Calculated properties

amorphous HfO₂/amorphous In₃GaZn₂O₈ heterostructure, Zn atom (bonded to 4 O at 1.91 to 2.07 Å; 2.1 Å from the defect's centre; 5.4 Å into the amorphous In3GaZn2O8 from the interface) at an O vacancy (charge 0; 4.0 Å into the amorphous In3GaZn2O8 from the interface) in a stack / HSE06 ΔSCF (remark: atoms' shifts narrowly missed their lab check; one small model of the interface; includes a wider rearrangement of the stack; atoms move off their sites; the defect has rebonded away from its first site) / Zn 2p XPS peak shift toward higher binding energy from the average position inside the amorphous In₃GaZn₂O₈ before the defect is introduced 0.30 eV
non-crystalline In-Zn oxide of metal composition In:Zn = 1:2, In atom (bonded to 5 O; 3.57 Å from the defect) at an O vacancy (charge +2; the missing O was bonded to 1 In and 3 Zn; nearest metals Zn at 2.3 Å, In at 2.4 Å, Zn at 2.8 Å, Zn at 2.9 Å and Zn at 3.0 Å) / r2SCAN meta-GGA (remark: not checked against measurements; a learned potential made the glass; without the cell's charged background, about 0.2 eV higher per unit of positive charge; with the core hole its sign may differ) / initial-state contribution to the In 1s binding energy shift from the average over In atoms in the defect-free film 0.10 eV / initial-state In 1s core-level binding energy shift relative to the same atom in the defect-free structure 0.15 eV
strontium difluoride (SrF₂) (Fm-3m), fluorite structure, (001)[100] shear, other stress components relaxed / DFT (PBEsol) (remark: not checked against measurements; in r2SCAN an instability sets in before the peak) / engineering shear strain at peak shear stress 42 %
hydroxylated anatase TiO2(001), with 4.7 terminal OH per nm², surface O atom (bonded to Ti, and to Al of the adsorbate; accepting an H bond from O; 0.1 Å below the adsorbate-free surface's top heavy atom) beside the adsorbed product of the step O-H* + AlMe3 → O-AlMe2* + CH4, coverage 0.78 per nm² / PBEsol ΔSCF on r²SCAN+rVV10 geometries (remark: its lab check passed, but had no case like this; the real surface's full reconstruction is left out; the product may have lower forms) / O 1s core ionization energy (relative to the vacuum level of the surface with no adsorbate, calibrated using one experimental peak) 535.68 eV / EB(O 1s) − EB(substrate O 1s) -0.01 eV
Bi at the coincidence interface of Mo(110) with N-terminated TiN(111), one solute atom per 0.98 nm², matched at 14:13 surface cells, rotated by 0.8°, TiN strained by 0.2% and -2.7% / DFT (PBEsol) (remark: not checked against measurements; an idealized interface, with no sites tried inside the TiN) / solute segregation energy to the lowest-energy site from a substitutional site in bulk Mo (negative if bound) -0.62 eV
monoclinic zirconium(IV) oxide, Ru substituting for Zr, charge +1, spin 3/2, about C1 symmetry, nucleus: Zr with 7 O at 2.04 to 2.25 Å, 3.2 Å from the atom with the most spin / r²SCAN on HSE06 geometries (remark: hardly checked against measurements for such a metal; the isotropic part lacks core polarization; in a test radical the isotropic part was over 25% off the all-electron value) / anisotropic component (A∥ − A_iso)/2 of the ⁹¹Zr hyperfine tensor -0.99 MHz
non-crystalline In-Ga oxide of metal composition In:Ga = 1:2, O atom (bonded to 3 Ga; 2.09 Å from the defect) at interstitial H (charge -1; as a hydroxyl; nearest metals Ga at 2.4 Å, In at 2.8 Å, Ga at 2.9 Å, Ga at 3.1 Å and Ga at 3.4 Å) / LAK on r²SCAN geometries (remark: such values missed their lab check; a learned potential made the glass; metals trap two of the electrons, and in HSE06 such forms are almost never as stable as charge +1) / NQCC C_Q for ¹⁷O 4.06 MHz
Si(100)-(2×1) with two Cl atoms per dimer, one at each end, C atom (bonded to 2 H, and to Cl and Si of the surface) of intact adsorbed CH2, adsorbate coverage of 0.85 per nm² / HSE06 ΔSCF on r²SCAN+rVV10 geometries (remark: at best metastable, as a reacted form is lower; less sure, as electrons probably drifted into a level that the hole pulls down) / C 1s core ionization energy (relative to the vacuum level of the surface with no adsorbate, calibrated using one experimental peak) 291.18 eV
a-InGaZnO₄ (low density, 4.75 g/cc), O atom (neighbours In at 2.09 Å (which has 5 O), In at 2.12 Å (5 O), In at 2.15 Å (4 O); 2.46 Å from the defect) at an O vacancy (charge 0; the missing O was bonded to 3 In; nearest metals In at 1.7 Å, In at 1.9 Å, In at 2.0 Å, Zn at 3.1 Å and Zn at 3.4 Å), 1 eV line broadening, absolute energy scale set by the measured peak of ZnO / r²SCAN with half a core hole (remark: such values missed their lab check; a learned potential made the glass) / onset energy of the oxygen K-edge NEXAFS spectrum at the 0.25 Mb level 530.16 eV / center of gravity of the O K-edge absorption from 528 to 548 eV 538.07 eV / position of the 1st of 4 absorption peaks at the O K edge 532.0 eV / energy of the 2nd of 4 peaks in the O K-edge XANES 534.6 eV / O K-edge absorption peak energy (3rd of 4 peaks) 538.8 eV / position of the 4th of 4 absorption peaks at the O K edge 541.0 eV
α-Al2O3 (R-3c), C on Al's site next to Ga on Al's site, charge 0, spin 1/2, about C1 symmetry, nucleus: Ga with 6 O at 1.79 to 2.23 Å, part of the defect, 3.18 Å from the atom with the most spin / PBEsol on HSE06 geometries (remark: this charge is never the stable one; the sign means little, as η is near 1) / CQ(⁶⁹Ga) -28.1 MHz
bare (-111) surface of monoclinic HfO₂, Cl atom (in Cl4Nb; bonded to Nb, and to Hf of the surface; one of 3 alike) of reacted NbCl5 (split into Cl4Nb (on Hf and O) and Cl (on Hf)), adsorbate coverage of 0.76 per nm² / HSE06 ΔSCF on r²SCAN+rVV10 geometries (remark: its lab check passed, but had no case like this; other products may be lower) / Cl 2p3/2 core ionization energy (relative to the vacuum level of the surface with no adsorbate, calibrated using one experimental peak) 203.96 eV
interstitial N near the interface of amorphous HfO2 on amorphous InGaZn4O7, 0.6 Å into the amorphous HfO2 from interface 2, bonded to 3 O at charge +5, bonded to 1 Hf + 1 In + 1 O + 1 Zn at charge -1 / HSE06 hybrid DFT (remark: one site in one model; one charge is only metastable; includes a wider rearrangement of the stack; its depth differs with its charge; this method missed its lab check) / E(+2/+1) − EV, with EV of amorphous InGaZn₄O₇ 2.53 eV / trap level (+2/+1) below EC of a-InGaZn₄O₇ -0.06 eV / E(+2/+1) − EV, with EV of amorphous HfO₂ 2.53 eV / trap level (+2/+1) below EC of a-HfO₂ 3.02 eV
aqueous equilibrium [Hf(OH)4(H2O)2] + H3P2O7⁻ + H⁺ ⇌ [Hf(H2P2O7)(OH)2(H2O)4], ligand, in any protonation state: pyrophosphate / PBE0-D3(BJ)/SMD//B3LYP-D4 with no outer waters and a literature proton hydration energy (remark: not checked against measurements, and ωB97M-V/SMD's mean absolute error on binding constants is 9.3 log units) / base-10 logarithm of the equilibrium constant at 25 °C 18.5
polar Pca2₁ phase of ZrO₂ with 6.25 cat.% Mg and compensating vacancies on 3.12% of O sites, (001) film, +2% biaxial strain, Zr₃₀Mg₂O₆₂ SQS cell, homogeneous polarization switching via Pbcm with O crossing the cation planes / r²SCAN+rVV10 (remark: includes an atom's hop to another site) / mean anion–cation relative displacement 0.804 angstrom / average effective charge carried by an anion during switching -2.04 e
amorphous In-Ga-Zn oxide (In:Ga:Zn = 3:1:1), O atom (bonded to 3 In and 1 Ga; 3.90 Å from the defect) at interstitial H (charge +1; as a hydroxyl; nearest metals Zn at 2.3 Å, In at 2.6 Å, In at 2.6 Å, In at 2.6 Å and In at 3.0 Å) / r2SCAN meta-GGA (remark: such values missed their lab check; a learned potential made the glass; the structure isn't a minimum in HSE06; includes a lasting rearrangement of the glass) / NQCC C_Q for ¹⁷O 2.62 MHz / asymmetry parameter of the nuclear quadrupole interaction 0.57
germanium (100) surface in the 2×1 reconstruction with one fluorine atom at each end of every dimer, etch step (*Ge)GeF3 + HCl(g) → *GeH + GeClF3(g) (HCl breaking the last Ge-Ge back bond; once the site has reacted with 2 F2), supercell cross-section 1.28 nm² / r²SCAN+rVV10 (remark: not checked against measurements) / energy of adsorption before reaction (negative = favourable) -0.41 eV / reaction energy ΔE at the most favourable site found (isolated reactants to isolated products) 0.30 eV
slab model of the monoclinic Hf₀.₅Zr₀.₅O₂ (101) surface (P21/c, free-standing, 8 cation layers), interleaved Hf and Zr planes, top and bottom surfaces each with 3 H₂O adsorbed per 41 Å² cell / PBEsol on r²SCAN+rVV10 geometries (remark: not checked against measurements) / relative energy (references: bulk monoclinic P21/c and free H₂O, 0 K) -11.2 meV per cation
gaseous Pb(OH)3, name: trihydroxolead / binary-encounter-Bethe (BEB) theory on G0W0 levels//ωB97X-D3(BJ) (remark: not checked against measurements; too low, as an outer core shell is left out) / electron collisional ionisation rate coefficient in a Maxwellian plasma with kT_e = 2 eV 2.1e-16 m³/s / electron collisional ionisation rate coefficient in a Maxwellian plasma with kT_e = 3 eV 1.8e-15 m³/s / electron collisional ionisation rate coefficient in a Maxwellian plasma with kT_e = 5 eV 1.3e-14 m³/s / electron collisional ionisation rate coefficient in a Maxwellian plasma with kT_e = 10 eV 6.7e-14 m³/s
Ga₂O₃ in the amorphous phase, O atom (bonded to 3 Ga; 2.77 Å from the defect) at interstitial H (charge +1; as a hydroxyl; nearest metals Ga at 2.3 Å, Ga at 2.4 Å, Ga at 2.4 Å, Ga at 2.5 Å and Ga at 2.9 Å) / r2SCAN meta-GGA (remark: such values missed their lab check; a learned potential made the glass) / NQCC C_Q for ¹⁷O 5.89 MHz / asymmetry parameter of the nuclear quadrupole interaction 0.50
gaseous CoHCl2, name: dichlorohydridocobalt / binary-encounter-Bethe (BEB) theory on Hartree-Fock orbitals with an ωB97M-V threshold (remark: not checked against measurements) / total cross section for ionization by electron impact at 12 eV 0.0762 Å²
one adsorbed Cl atom on an Pt(100) substrate / r²SCAN+rVV10 / closest Pt separation at the energetically most favourable adsorption site 2.34 angstrom / height above the topmost atom of the clean surface at the most stable adsorption site 1.90 angstrom / Bader charge in the most favourable adsorption site -0.31 e / abs(ms) of the adatom from Hirshfeld partitioning, lowest-energy adsorption site 0.00 Bohr magnetons
the aqueous cleavage of the Sn-O bond of Sn(OH)-OSnOH (a cluster model of SnO) by H2O2 (keeping its O-O bond), 3 further explicit waters, etchant at 1 mol/L, a path on which the metal first binds the new group / ωB97M-V/SMD//B3LYP-D4 (remark: this method missed its lab check; includes the metal's uptake of water; the metal may hold too few waters; forms with a further bridge, which can be much lower, were left out) / reactant-complex free energy at 25 °C, referenced to the free reactants -77.4 kJ mol⁻¹ / Gibbs energy of the first transition state relative to the separated reactants (Sn-O forms, Sn-O breaks and H transfer, 25 °C) -59.4 kJ/mol / Gibbs free energy of the first intermediate (bond intact, new non-water ligand on the metal) relative to the separated reactants at 25 °C -78.4 kJ mol⁻¹ / second-intermediate free energy referenced to the free reactants (bond not yet broken, entering group other than water bonded to the metal, 25 °C) -67.7 kJ mol⁻¹ / Gibbs energy of the third activated complex (breaking of the Sn-O bond and transfer of H) minus that of the separated reactants at 25 °C -40.3 kJ mol⁻¹ / ΔG of the product complex vs. separated reactants (25 °C) -69.5 kJ mol⁻¹
MgZnO2 (Pmc21), W on Mg's site, an ordered alloy / DD-RSH-CAM (remark: spin-orbit coupling matters here, and is left out; less sure for a partly filled d or f shell; the host's gap may be too wide) / (+4/+3) defect level above the top of the valence band 2.38 eV / (+4/+3) defect level below the bottom of the conduction band 3.35 eV / (+3/+2) defect level above the top of the valence band 2.97 eV / (+3/+2) defect level below the bottom of the conduction band 2.76 eV / (+2/+1) defect level above the top of the valence band 4.88 eV / (+2/+1) defect level below the bottom of the conduction band 0.85 eV
the aqueous cleavage of the Ti-O bond of Ti(OH)3-OTi(OH)3 (a cluster model of TiO2) by water, 1 further explicit water, in pure water, hydrolysis / PBE0-D3(BJ)/SMD//B3LYP-D4 (remark: this method missed its lab check; includes the metal's uptake of water; the metal may hold too few waters; forms with a further bridge, which can be much lower, were left out) / reactant-complex free energy at 25 °C, referenced to the free reactants 3.5 kJ mol⁻¹ / Gibbs energy of the activated complex for titanium–oxygen bond rupture minus that of the isolated reactants at 25 °C 49.1 kJ mol⁻¹ / ΔG of the product complex vs. separated reactants (25 °C) 30.3 kJ mol⁻¹